Calculated properties

| Formula | Case | Functional | Remark | Quadrupole coupling C_Q of ¹⁷O [MHz] |
|---|---|---|---|---|
| In-Ga-Zn oxide (amorphous, 1:1:4 metal atomic ratio) | O atom (bonded to 4 Zn; 3.95 Å from the defect) at an O vacancy (charge +2; the missing O was bonded to 1 In and 3 Zn; nearest metals In at 2.0 Å, Zn at 2.4 Å, Zn at 2.4 Å, Zn at 2.5 Å and Zn at 3.1 Å) | LAK on r2SCAN geometries | such values missed their lab check; a learned potential made the glass | -1.95 |